MoReS8W2 (No. 187), +4.5% shear strain between [1-100] and [0001]; PBE+D3(BJ); average DOS within approximately ±0.4 eV of the Fermi level: 0.255 states/eV per atom; E_strain: 2.406 meV atom⁻¹; σ_shear: 0.890 GPa
Mo4NbP6Ta (No. 8), -4.5% biaxial strain in the (100) plane; PBE (remark: doubtful: the average over energy may be far from the value at the Fermi level itself, and can even change the other way); average DOS within approximately ±0.4 eV of the Fermi level: 0.439 states/eV per atom
Cu2FeMo (No. 47); PBEsol; average DOS within approximately ±0.4 eV of the Fermi level: 0.780 states/eV per atom; maximum local spin moment: 1.899 Bohr magnetons
Mo2ReS8W (No. 25); optB88-vdW (remark: doubtful: the average over energy may be far from the value at the Fermi level itself, and can even change the other way); average DOS within approximately ±0.4 eV of the Fermi level: 0.237 states/eV per atom